DFT results

Formula & Symmetry & System & Functional & Remark & Result \\
\hline
Ge & Fd-3m & Sn on Ge's site at the 30° Shockley partial, Burgers vector 1/6⟨112⟩, line along ⟨110⟩, glide plane (111), core structure: glide set, with its core atoms paired along the line, one defect per 16.1 Å of line & HSE06 on r²SCAN geometries & the same calculation in r2SCAN missed its lab check in Si; an electronic state is unsure & E$_b$ to the dislocation (E$_b$ > 0 attractive), E$_F$ − E$_{VBM}$ = 0.11 eV 0.24 eV; E$_b$ to the dislocation (E$_b$ > 0 attractive), E$_F$ − E$_{VBM}$ = 0.61 eV 0.24 eV \\
cubic Mo & Im$\bar{3}$m, cubic & V solute substituting for Mo at the 71° mixed dislocation with Burgers vector 1/2⟨111⟩, Burgers vector b = 1/2⟨111⟩, ξ = ⟨111⟩, glide on (110), linear defect density of 1 per 8.1 Å & GGA-PBEsol & the same calculation in r2SCAN missed its lab check in other metals & dislocation binding energy E$_b$ (E$_b$ > 0 means attraction) 0.31 eV \\
Si & Fd-3m & Au on Si's site at the 90° Shockley partial, Burgers vector 1/6⟨112⟩, line along ⟨110⟩, glide plane (111), core structure: glide set, with the double-period reconstruction, one defect per 15.4 Å of line & HSE06 on r²SCAN geometries & the same calculation in r2SCAN missed its lab check; may be wrong, to judge by measurements & defect–dislocation binding energy at midgap E$_F$, q = -1 at the core and q = 0 in the bulk, positive for attraction 1.46 eV \\
hexagonal SiC & P6$_3$mc, hexagonal & V_C at the Si-core 90° Shockley partial dislocation on the basal plane, 4H polytype, Burgers vector 1/3⟨1-100⟩, line along ⟨11-20⟩, glide plane (0001), core structure: glide set, with the double-period reconstruction, one defect per 12.3 Å of line & HSE06 on r²SCAN geometries & the same calculation in r2SCAN missed its lab check in Si & E$_b$ to the dislocation (E$_b$ > 0 attractive), E$_F$ − E$_{VBM}$ = 0.6 eV 1.39 eV; E$_b$ to the dislocation (E$_b$ > 0 attractive), E$_F$ − E$_{VBM}$ = 2.91 eV 3.00 eV \\
cubic W & Im$\bar{3}$m, cubic & substitutional Ru on the W site at the 1/2⟨111⟩ screw dislocation, b = 1/2⟨111⟩, line direction ⟨111⟩, defect spacing of 8.2 Å along the line & r²SCAN on PBEsol geometries & this method missed its lab check & dislocation binding energy E$_b$ (E$_b$ > 0 means attraction) 0.76 eV \\
hexagonal GaN & P6$_3$mc, hexagonal & H replacing N at an edge-type threading dislocation with an a-type Burgers vector, Burgers vector 1/3⟨11-20⟩, line along [0001], glide plane (1-100), core structure: 5/7 ring, one defect per 10.4 Å of line & r²SCAN & this method missed its lab check in Si & E$_b$ to the dislocation (E$_b$ > 0 attractive), E$_F$ − E$_{VBM}$ = 1.14 eV 4.43 eV; E$_b$ to the dislocation (E$_b$ > 0 attractive), E$_F$ − E$_{VBM}$ = 1.99 eV 5.52 eV \\
hexagonal Ru & P6$_3$/mmc, hexagonal & Ar_Ru at the prismatic ⟨a⟩ edge dislocation, b = 1/3⟨11-20⟩, line direction [0001], slip plane (1$\bar{1}$00), one defect per 8.5 Å of dislocation line & GGA-PBEsol & the same calculation in r2SCAN missed its lab check in other metals & dislocation binding energy E$_b$ (E$_b$ > 0 means attraction) 3.48 eV \\
AlN & P63mc & Si on Al's site at the threading edge (a-type) dislocation, Burgers vector 1/3⟨11-20⟩, line along [0001], glide plane (1-100), core structure: 4 ring, one defect per 10.0 Å of line & r²SCAN & this method missed its lab check in Si; the clean core has a lower form, which was corrected for & segregation energy to the dislocation for charge state +1, sign chosen so that positive means attraction 0.84 eV \\
cubic GaAs & F$\bar{4}$3m, cubic & substitutional C on the As site at the As-core 30° Shockley partial, Burgers vector 1/6⟨112⟩, line along ⟨110⟩, glide plane (111), core structure: glide set, with its core atoms paired along the line, one defect per 16.0 Å of line & r²SCAN & this method missed its lab check in Si; includes the potential of a charged line, which depends on the cell & E$_b$ to the dislocation (E$_b$ > 0 attractive), E$_F$ − E$_{VBM}$ = 0.1 eV 0.54 eV; E$_b$ to the dislocation (E$_b$ > 0 attractive), E$_F$ − E$_{VBM}$ = 0.65 eV 0.54 eV \\
Ir & Fm-3m & Mg on Ir's site at the 1/2⟨110⟩ edge dislocation, Burgers vector 1/2⟨110⟩, line along ⟨112⟩, glide plane (111), one defect per 9.4 Å of line & RPBE on PBEsol geometries & the same calculation in r2SCAN missed its lab check in other metals & dislocation binding energy E$_b$ (E$_b$ > 0 means attraction) 0.75 eV \\
cubic Cu & Fm$\bar{3}$m, cubic & interstitial F at the 60° dislocation with Burgers vector b = 1/2⟨110⟩, Burgers vector b = 1/2⟨110⟩, ξ = ⟨110⟩, glide on (111), linear defect density of 1 per 7.6 Å & GGA-PBEsol & the same calculation in r2SCAN missed its lab check & dislocation binding energy E$_b$ (E$_b$ > 0 means attraction) 1.13 eV \\
cubic CdTe & F$\bar{4}$3m, cubic & Te-site O at a perfect (undissociated) screw dislocation, Burgers vector 1/2⟨110⟩, line along ⟨110⟩, core structure: shuffle set, in the middle of a six-membered ring, one defect per 18.5 Å of line & HSE06 on r²SCAN geometries & the same calculation in r2SCAN missed its lab check in Si & segregation energy to the dislocation for charge state 0, sign chosen so that positive means attraction 0.76 eV \\